DFT results

Compound & Symmetry & Case & Theory & Result \\
\hline
Li3LaAs2 & P-3m1, #164 & - & r2SCAN & ΔHf -1.21 eV atom⁻¹ \\
ZrSnTe10 & Amm2 & at 8 GPa & r²SCAN+rVV10 & theoretical VBM–CBM gap 0.00 eV \\
Nb2W3 & R-3m, #166 & - & r2SCAN & DOS near EF (about ±0.2 eV) 0.490 states/eV per atom \\
In6GaSb7 & R3, #146 & - & GAM & V/N 37.5 Å3/atom \\
BeZn4Se3Te2 & Imm2 & - & r2SCAN & theoretical lowest direct bandgap 1.745 eV \\
RhAgNiAl5 & P3m1, #156 & at 6 GPa & r2SCAN & DOS near EF (about ±0.2 eV) 0.206 states/eV per atom \\
SrGeF6 & R-3m & - & r2SCAN & electron effective mass 0.60 m₀ \\
ZrSSe & P63mc & - & rev-vdW-DF2 & B0 35 GPa \\
SrCaTeO5 & P1, #1 & - & r2SCAN & theoretical VBM–CBM gap 2.65 eV \\
RhNiAl2 & Fm-3m, #225 & - & MACE-MPA-0 (machine-learned potential) & shear modulus (VRH average) 63.30 GPa; Hill-averaged Young's modulus 170.0 GPa; elastic stiffness c11 220.3 GPa; elastic stiffness c12 161.0 GPa; elastic stiffness c44 104.5 GPa; isotropic Poisson ratio (VRH) 0.343 \\
Pb2In2S3Po2 & P-3m1, #164 & +1.6% biaxial strain in the (0001) plane & BEEF-vdW & E_strain 2.547 meV atom⁻¹; ⟨σ∥⟩ (tension positive) 0.935 GPa \\
CdInSbS & R3m, #160 & - & PBEsol & V/N 29.8 Å3/atom \\